Calculated properties

tetragonal Ti3WRu3Co (#99) / DFT-LDA (remark: doubtful) / cell volume per atom 13.5 Å^3/atom
rhombohedral CsIrF6 (#166) / DFT (PBEsol) / electron spin polarization in an energy window around EF -100 % / largest on-site spin moment 1.234 Bohr magnetons